PtCaH4 in No. 71 by r²SCAN => heat of formation -0.6 eV per atom
Al2Cu3NiHf2 in No. 156 by GAM (remark: doubtful: it includes the strain energy of another functional's geometry) => heat of formation -0.2 eV per atom
Sb2Te3Se2 in Cm by HSE06+D3(BJ) => heat of formation 0.0 eV per atom
Nb2ZnAl3 in P63/mmc by r²SCAN+SOC => heat of formation -0.4 eV per atom
Hf2Pd2Au in Cmcm by PET-MAD-S 1.6 (machine-learned potential) (remark: doubtful) => heat of formation -0.7 eV per atom
Ba6NO3F2 in No. 12 by r²SCAN => heat of formation -2.5 eV per atom
Zn2AgY3 in No. 123 by r²SCAN+SOC => heat of formation -0.4 eV per atom
ZnYMg in No. 189 by GGA-PBEsol => heat of formation -0.3 eV per atom
WMoNb2Se8 in No. 25 by PET-OMat-S (machine-learned potential) (remark: doubtful: it includes the strain energy of another functional's geometry) => heat of formation -0.7 eV per atom
Rh2AgIr4 in No. 38 by BEEF-vdW (remark: doubtful: it includes the strain energy of another functional's geometry) => heat of formation 0.2 eV per atom
BaCuGa2 in Cmcm by HSE (remark: doubtful: it includes the strain energy of another functional's geometry) => heat of formation -0.4 eV per atom
Lu6AsS4 in No. 63 by r²SCAN => heat of formation -1.8 eV per atom
TiMn2Se4 in No. 8 by GGA-PBEsol => heat of formation -0.7 eV per atom
In3Se2S2 in C2/m by PBEsol+D3(BJ) (remark: doubtful: it includes the strain energy of another functional's geometry) => heat of formation -0.6 eV per atom
Al2GaInP2Sb2 in No. 8 by GGA-PBEsol => heat of formation -0.2 eV per atom
Ta2Nb3Ti3C6 in No. 6 by HSE => heat of formation -0.8 eV per atom